DFT results

Task: estimate the DD-PBE0 result for interstitial oxygen in amorphous indium gallium zinc oxide (In:Ga:Zn = 3:1:1) (site where the defect of charge 0 relaxes into a peroxide species, one O with Zn and Ga neighbors at 1.97 and 2.04 Å, its partner with In neighbors at 2.09 and 2.19 Å) (remark: a learned potential made the glass; not checked against measurements, and a related check on crystals missed; a single hole may be bound too weakly; one site in one model).
Answer: trap depth E<sub>c</sub> − E<sub>t</sub> (0/-1) -0.06 eV, trap depth E<sub>c</sub> − E<sub>t</sub> (-1/-2) 1.46 eV, trap level E<sub>t</sub> − E<sub>v</sub> (0/-1) 3.03 eV and trap level E<sub>t</sub> − E<sub>v</sub> (-1/-2) 1.51 eV

Task: estimate the HISS result for F occupying the oxygen site in amorphous 1:2:1 In-Ga-Zn oxide (O site, pre-defect nearest-neighbor distances 1.84 Å (Ga), 1.93 Å (Ga), 2.10 Å (In), 2.30 Å (Zn)) (remark: a learned potential made the glass; not checked against measurements; one site in one model).
Answer: trap depth E<sub>c</sub> − E<sub>t</sub> (+1/-1) 0.05 eV

Task: estimate the PBEsol ΔSCF on r2SCAN+rVV10 geometries result for an O atom (in C2HO3Ru; bonded to H and Ru; accepting an H bond from O) of the adsorbed product of the step O-Ru(C5H5)(CO)2* + H2O → O-Ru(OH)(CO)2* + CpH (earlier: RuCpEt(CO)2 binds at O-H and loses Et as C2H6) on α-cristobalite SiO<sub>2</sub>(101) surface with 4.9 single silanol groups per nm² (0.61 nm⁻² coverage) (remark: not checked against measurements; the product may have lower forms).
Answer: O 1s core-level shift with respect to O bound to 2 H atoms in gaseous H<sub>2</sub>O -2.07 eV

Task: estimate the r2SCAN+rVV10 result for atomic Cl adsorbed on bare NiSi(010), in the setting Pnma, whose b is the shortest axis (adsorbate density 0.89 nm^-2) (remark: the thin slab distorts; the surface is metastable, as it has a lower form).
Answer: substrate deformation energy E<sub>def</sub>,sub 0.05 eV, interaction energy between the distorted adsorbate and distorted surface -3.96 eV, change in nonlocal dispersion energy on adsorption -0.13 eV, change in zero-point energy upon adsorption 0.03 eV and harmonic wavenumber of the highest-frequency adsorbate mode 504 1/cm

Task: estimate the B2GP-PLYP-D3(BJ)//ωB97X-D3(BJ) result for the gas-phase dissociative ionization e⁻ + C2H5I → CH2I⁺ + CH3 + 2 e⁻ (parent molecule: iodoethane) (remark: this method's mean absolute error is over its lab check's limit).
Answer: thermochemical threshold at 0 K 12.03 eV

Task: estimate the rev-vdW-DF2 result for Rh(111) with adsorbed HCl and no other surface species or termination layer (1.01 intact molecules per nm²) (remark: at best metastable, as a reacted form is lower in r2SCAN+rVV10).
Answer: minimum Cl-Rh distance between adsorbate Cl and surface Rh 2.55 Å

Task: estimate the transition-state theory on optB88-vdW//r2SCAN+rVV10 result for acetic acid adsorbed on a-Si<sub>3</sub>N<sub>4</sub> surface bearing 4.3 NH<sub>2</sub> groups and 4.3 NH groups per nm² (supercell area 1.16 nm², p<sub>gas</sub> = 10 Pa) (remark: not checked against measurements; one patch of a glass that a learned potential made; the slab has a lower form).
Answer: lg θ<sub>eq</sub> for molecular adsorption at 250 °C, with no reactions considered -4.4

Q: What does LDA + Kubo-Greenwood on PBEsol geometries give for site-exchange disorder in NiAl (space group Pm-3m, #221) (LRO parameter 0.75, ordered = 1, random = 0, no phonons, orientation-averaged) (remark: not checked against measurements)?
A: The ρ<sub>0</sub> is 35.4 μΩ-cm.

Task: estimate the PBEsol (partly with r2SCAN force constants) + T-matrix and Boltzmann transport result for Bi on In's site in zinc-blende InP (space group F-43m) (neutral, 1e20 defects/cm³) (remark: the same calculation in r2SCAN missed its lab check; from a small supercell, whose images affect the defect strongly).
Answer: lattice contribution to the thermal conductivity at 200 K 23.0 W m-1 K-1, lattice contribution to the thermal conductivity at 400 K 13.3 W m-1 K-1 and lattice contribution to the thermal conductivity at 600 K 9.23 W m-1 K-1

Task: estimate the optB88-vdW//rev-vdW-DF2 result for Ir(EtCp)(cod) adsorbed on Ir(111) (cod: 1,5-cyclooctadiene) (remark: the same calculation in rev-vdW-DF2 missed its lab check).
Answer: E<sub>ad</sub> (negative = bound) -1.46 eV and reaction energy of formation from solid iridium, gaseous CH<sub>4</sub> and gaseous H<sub>2</sub> 13.91 eV

Task: estimate the r2SCAN result for an O atom (bonded to 2 Ga and 1 Zn; 2.66 Å from the defect) at an O vacancy (charge +2; the missing O was bonded to 3 Ga; nearest metals Ga at 2.4 Å, Ga at 2.5 Å, Ga at 2.6 Å, Ga at 2.8 Å and Zn at 3.0 Å) in a-Ga-Zn-O (cation ratio Ga:Zn = 2:1) (remark: such values missed their lab check; a learned potential made the glass; includes a lasting rearrangement of the glass; the sign means little, as η is near 1).
Answer: nuclear quadrupole coupling constant C_Q of ¹⁷O -5.52 MHz and electric field gradient asymmetry parameter 1

Task: estimate the PBE0-D3(BJ)//ωB97X-D3(BJ) result for the gas-phase dissociative electron attachment e⁻ + MoO2(acac)2 → MoO2(acac)⁻ + acac (acac: acetylacetonato) (remark: not checked against measurements; a ground state's spin is unsure).
Answer: thermochemical threshold at 0 K 1.61 eV

Task: estimate the LAK on r2SCAN geometries result for an O atom (bonded to 3 In and 1 Zn at 2.07 to 2.30 Å) in a-InGaZnO (In:Ga:Zn = 3:1:2) (quenched sample no. 3, free of defects) (remark: such values missed their lab check; a learned potential made the glass; the sign means little, as η is near 1).
Answer: nuclear quadrupole coupling constant C_Q of ¹⁷O -2.18 MHz

Q: What does scalar-relativistic CCSD(T) give for the Cu + W system (two neutral atoms in free space) (lowest state found, impact parameter b = 0, vs. E<sub>cm</sub>) (remark: not checked against measurements; lacks spin-orbit coupling, which matters here)?
A: The r<sub>min</sub>(E = 10 eV) is 1.544 Å and the r<sub>min</sub>(E = 30 eV) is 1.323 Å.

Q: What does r2SCAN+rVV10 give for a free-standing (001) film of 8 cation layers cut from antipolar orthorhombic (Pbca) ZrO2 (indexed on a 10.1 × 5.3 × 5.1 Å cell, bare) (remark: not checked against measurements)?
A: The E<sub>surf</sub> (mean of both faces) is 2.02 J m-2, the energy above the bulk monoclinic (P21/c) polymorph is 439.3 meV per cation, the energy of the parent bulk crystal relative to the bulk monoclinic (P21/c) phase is 21.0 meV per cation and the absolute electrostatic potential energy difference between the vacuum regions on either side of the slab is 0.00 eV.

Task: estimate the PBEsol result for an O vacancy in a stack of orthorhombic Hf0.5Zr0.5O2 between TiN(111) electrodes (1.4 Å from the outermost atomic plane of the electrode at interface 2, coordinated by 2 Hf and 3 Ti, 6.3×10¹³ cm⁻²) (remark: one site in one model; not checked against measurements).
Answer: defect formation energy for electrons exchanged with the electrode Fermi level, with respect to O<sub>2</sub> molecules 5.22 eV, O scavenging energy, site to electrode interstitial (negative if favorable) 6.32 eV, O scavenging energy, site to pre-existing electrode N vacancy (negative if favorable) 0.68 eV and energy to move O from this site to the nearer interface (negative if favorable) -0.22 eV